{"compound": "monoclinic P21/c ZrO2 co-doped with Ga (3.12%) and V (3.12%) on the cation sublattice", "system": "stress-free, one quasi-random Zr30GaVO64 cell", "method": "DFT (r2SCAN)", "mean static permittivity (at fixed strain)": 21.1, "lowest principal static permittivity (at fixed strain)": 17.2, "middle principal static permittivity (at fixed strain)": 21.9, "highest principal static permittivity (at fixed strain)": 24.2}
{"compound": "amorphous In-Ga-Zn oxide (In:Ga:Zn = 5:1:6)", "system": "O atom (bonded to 2 In and 1 Ga; 3.46 Å from the defect) at an O vacancy holding two H (charge 0; as one H on metal and a hydroxyl; the missing O was bonded to 2 In and 1 Ga; nearest metals Ga at 1.9 Å, In at 2.3 Å, In at 2.5 Å, Zn at 3.2 Å and Zn at 3.8 Å)", "method": "HSE06 on r²SCAN geometries", "remark": "such values missed their lab check; a learned potential made the glass; it may ionize in a larger cell", "quadrupole coupling C_Q of ¹⁷O [MHz]": 6.07}
{"compound": "clean Ir(111)", "system": "ordered monolayer of the carboxylic acid C7HF5O2 (R-COOH → RCOO* + ½ H2, R = pentafluorophenyl), 3.14 molecules per nm², 2 per cell", "method": "rev-vdW-DF2", "remark": "this kind of calculation missed its lab check; such tilts were far too large", "mean tilt of the tails from the surface normal [degrees]": 0.0}
{"compound": "amorphous In-Zn mixed oxide with a molar In-to-Zn ratio of 5:1", "system": "In atom (bonded to 5 O; to 6 O without the defect; 3.69 Å from the defect) at interstitial H (charge -1; as H on metal; nearest metals In at 1.7 Å, In at 1.8 Å, In at 2.7 Å, Zn at 3.4 Å and Zn at 3.6 Å)", "method": "DFT (r2SCAN)", "remark": "such values missed their lab check, which had only other elements; a learned potential made the glass; usually not the lowest form at this charge", "quadrupole coupling C_Q of ¹¹⁵In [MHz]": 304, "field-gradient asymmetry η": 0.33}